Within hybrid DFT (HSE06), the (001) surface plane of Au-Ag compound Au2Ag [I4/mmm] (18.4 Å thick film) is found to have a density of states within about 0.2 eV of the Fermi level of 0.204 states/eV per atom. Within DFT (PBEsol), the Ti-Rh compound Ti3Rh [Cmcm] is found to have a density of states within about 0.2 eV of the Fermi level of 1.010 states/eV per atom, a shear modulus (Hill average) of 63.21 GPa, a Young's modulus (Hill average) of 167.2 GPa, a Poisson's ratio (Hill average) of 0.323, a longitudinal speed of sound in a polycrystal of 5.987 km/s and a transverse speed of sound in a polycrystal of 3.062 km/s. The (001) surface plane of Pt-Ag compound Pt4Ag [C2/m] (12.0 Å thick film) was studied in DFT (PBEsol), where its density of states within about 0.2 eV of the Fermi level equals 1.502 states/eV per atom. Within DFT (r2SCAN), the (101) surface of Sc3Cu2 [P4/mmm] (12.6 Å film) is found to have a density of states within about 0.2 eV of the Fermi level of 0.967 states/eV per atom. The (100) surface plane of Ni3GeSe4 [I-42m] (8.1 Å thick film) was studied in DFT (PBEsol), where its density of states within about 0.2 eV of the Fermi level equals 0.711 states/eV per atom. Within r2SCAN+SOC, the (010) surface plane of Ca-Pd-Ag compound Ca6Pd5Ag [Cmmm] (22.3 Å thick film) (remark: doubtful) is found to have a density of states within about 0.2 eV of the Fermi level of 0.280 states/eV per atom. The (010) surface plane of Ni4GeSi3 [Pmn2_1] (10.4 Å thick film) was studied in DFT (PBEsol) (remark: doubtful), where its density of states within about 0.2 eV of the Fermi level equals 0.401 states/eV per atom. Within MS-B86bl, the (10-10) surface of Pd2AgSn2 [P-3m1] (11.8 Å film) is found to have a density of states within about 0.2 eV of the Fermi level of 0.389 states/eV per atom.